DFT results

At the DFT-r2SCAN level, an As-for-Te substitution (next to 2 Mg and 2 Zn) in Mg1 S2 Te2 Zn3 in Pm (As doping level: 12.5%) (remark: doubtful: the moment doesn't fit the electron count, so bands are partly filled on this k-mesh) shows a calculated maximum gap around the Fermi energy of 0.821 eV and a calculated HOMO-LUMO gap of 0.000 eV.

At the DFT-PBEsol level, the (100) Br6 Cs2 Hg1 Pt1 surface in I4/mmm (7.8 Å thick) shows an electron affinity χ of 4.18 eV.

At the DFT-PBEsol level, the (110) surface of Sc3In2Te6 in C2/m (17.8 Å film) shows an electronic DOS in a window of about ±0.2 eV centered on the Fermi energy of 0.270 states/eV per atom.

At the HISS level, a neutral Ni vacancy defect (4-fold site) in Ca2 Cu1 Ga4 Ni3 in P-4m2 (cell size N_atoms = 30) shows an electronic DOS in a window of about ±0.4 eV centered on the Fermi energy of 0.389 states/eV per atom.

According to rVV10, a Ta-for-W substitution (site 1 of 2) in Mo1 Te8 Ti1 W2 in P3m1 (sublattice concentration 1/6) has an electronic DOS in a window of about ±0.4 eV centered on the Fermi energy of 0.407 states/eV per atom.

According to DFT-HSE06, the (110) Fe1 Mo1 Ti2 surface in P4/mmm (8.5 Å thick) has a work function of 4.38 eV.

At the DFT-PBEsol level, the (100) Ag3 Cu1 In1 surface in Pnma (3.5 Å thick) shows an electronic DOS in a window of about ±0.2 eV centered on the Fermi energy of 0.466 states/eV per atom.

At the DFT-HSE06 level, the (010) Pb3 Se4 Sn1 surface in C2/m (4.3 Å thick) shows an electron affinity χ of 3.10 eV.